Simulation summary

| formula | system | method | remark | Mn partial atomic charge (Hirshfeld) [e] | total Hirshfeld charge of the cyclopentadienyl group [e] | Hirshfeld charge on the 2-butyne ligand [e] | CO ligand charge (Hirshfeld) [e] | Hirshfeld spin population on the Mn atom | cyclopentadienyl ligand spin population from Hirshfeld analysis |
|---|---|---|---|---|---|---|---|---|---|
| gaseous MnCp(C2Me2)(CO)⁺ | doublet, cation of: (2-butyne)(carbonyl)(cyclopentadienyl)manganese | ωB97X-D3(BJ) | a ground state's spin is unsure | 0.23 | 0.40 | 0.27 | 0.11 | 1.10 | -0.03 |